crystal, symmetry, system, functional, remark, result
V9Ir, C2/m, "(100)-oriented surface, 12.0 Å slab", r2SCAN+SOC, -, density of states N(E) averaged over approximately EF ± 0.2 eV 1.273 states/eV per atom
Pt9InSn2, P4/mmm, -, r²SCAN, -, lattice parameter along the a axis 4.021 Å; lattice parameter c 12.06 Å
L12 MnNi3, -, "(311)-oriented surface, 4.2 Å slab", HISS, -, density of states N(E) averaged over approximately EF ± 0.2 eV 0.197 states/eV per atom; degree of spin polarisation around EF -3.53 %; maximum site-projected spin moment 4.248 μB
V3PO7, R3m, "(11-20)-oriented surface, 4.0 Å slab", HISS, -, maximum site-projected spin moment 1.979 μB
Sc6RuP2, P31m, "neutral vacant scandium site (Va_Sc) (12-fold site), 27-atom cell, chemical potentials of the pure elements", r²SCAN, -, energy of formation 1.46 eV
Ru4RhNi, P3m1, "(11-20)-oriented surface, 5.3 Å slab", r²SCAN, "doubtful: the cells may be in different spin or electronic states, so their differences needn't come from the stated change", surface formation energy 3.12 J/m²
BaCoSi, P4/nmm, "(100)-oriented surface, 3.9 Å slab", r2SCAN+rVV10, -, workfunction 3.52 eV
Ca3GeS4, Pmm2, "tellurium on the sulfur site (Te_S) (next to 2 Ca and 4 Ge), 1 out of 16", r²SCAN, -, substitutional energy 0.91 eV